Calculated properties

A sheet of BiNbC2 (R3m) (4 layers) was studied in PBE+D3(BJ), where its mean NN distance equals 2.121 Å, its thickness between the outermost atoms equals 25.07 Å and its avg. interlayer spacing equals 7.131 Å.
the CdSnAs2(11-20) surface (R-3m) (4.0 Å thick layer) was studied in LDA, where its ionization potential equals 5.4 eV.
Within HSE06@PBE, the HfSnO4(100) surface (Cmmm) (6.8 Å thick layer) is found to have a calculated minimum direct band gap of 3.476 eV.
Within PBE+D3(BJ), the (100) surface of monoclinic InGaO3 (C2/m) (12.7 Å film) (remark: doubtful: it includes the strain energy of another functional's geometry) is found to have a γ_surf of 0.7 J/m2.
Within PBEsol, the ordered TaGa0.5Al0.5(110) surface (Pmmm) (4.6 Å thick layer) is found to have a N(E) within ~0.2 eV of EF of 0.765 states/eV per atom.
Sn_Ga (site 2 of 2) in ordered Ga0.75Al0.25P (Amm2) (substituted fraction x = 1/12) was studied in PBEsol (remark: doubtful: it includes the strain energy of another functional's geometry), where its energy of substitution equals 1.6 eV.
Within HSE06@PBE, the ordered Mg0.5Zn0.5Se(11-20) surface (R3m) (4.1 Å thick layer) is found to have an electron affinity of 3.1 eV.
Within MACE-MPA-0 (machine-learned potential), Sn_Bi in Zr2Rh2BiSb (R3m) (substituted fraction x = 1/4) is found to have an energy of substitution of -0.4 eV.
Within PBEsol, WTiO4 (Pmmm) is found to have an enthalpy of formation of -2.5 eV/atom.
AlBP2 (P-4m2) was studied in HSE06@PBE, where its calculated band gap equals 1.4 eV.
Within PBEsol, Ni substituting for Ir in LiBeIrCu (F-43m) (12.5% Ni) (remark: doubtful) is found to have a N(E) within ~0.4 eV of EF of 0.248 states/eV per atom.
Within PBE, the Fe2Co2Ni(001) surface (C2/m) (5.5 Å thick layer) is found to have a γ_surf of 2.6 J/m2.
Within PBE, neutral V_Co in CsCl-type CoFe (cell size N_atoms = 32) is found to have a M_tot per cell of 71.69 μB and a largest atomic spin magnetic moment of 2.891 μB.
Neutral Co_Mg in MgCoO2 (Pmn2_1) (32-atom cell, chemical potentials of the pure elements) was studied in PBE (remark: not the ground state), where its formation enthalpy equals 4.0 eV.
Within r2SCAN, Zn_In (site 2 of 4) in In4Ga3AlN8 (P3m1) (substituted fraction x = 1/12) is found to have a length of lattice vector a of 3.331 Å, a lattice parameter c of 21.95 Å, a ⟨dNN⟩ (dopant site, 4-fold coordination) of 2.017 Å and a volumetric strain based on volume per atom of -1.336 %.
Cu12AlZnBi2 (P-6m2) was studied in PBEsol, where its cell volume per atom equals 14 Å³/atom.
Within PET-OMAD-S (machine-learned potential), an isolated sheet of TaMoTe2Se2 is found to have an enthalpy of formation of -0.5 eV/atom.
The (001) surface of NaH (Fm-3m) (7.2 Å film) was studied in PBEsol, where its electron affinity equals 0.9 eV.
Within PBEsol, the (001) surface of WIrO4 (P21/c) (7.8 Å film) is found to have a γ_surf of 1.4 J/m2.
Cu_Cd in Zn2CdSb2P4 (P-42m) (substituted fraction x = 1/4) was studied in r2SCAN, where its energy of substitution equals 0.7 eV.
Cd_Al in LaYAlGaO6 (R3) (substituted fraction x = 1/4) was studied in PBE, where its energy of substitution equals 7.7 eV.
the HfGeO4(100) surface (Cmmm) (12.9 Å thick layer) was studied in PBE (remark: doubtful: it includes the strain energy of another functional's geometry), where its γ_surf equals 0.7 J/m2.
Within PBE, ordered BaSe1.5S0.5 (P1) is found to have a theoretical density of 4.558 g/cm^3, a mean NN distance of 2.661 Å, a length of lattice vector a of 4.951 Å, a length of lattice vector b of 5.407 Å, a lattice parameter c of 8.621 Å and an average distance between each S atom and its closest neighbour of 2.289 Å.
Within r2SCAN, I_S (next to 2 Mo and 1 Re) in MoReS2Te2 (Imm2) (substituted fraction x = 1/8) is found to have a length of lattice vector a of 7.132 Å, a length of lattice vector b of 7.391 Å, a lattice parameter c of 10.29 Å, a ⟨dNN⟩ (dopant site, 3-fold coordination) of 2.632 Å and a volumetric strain based on volume per atom of 1.790 %.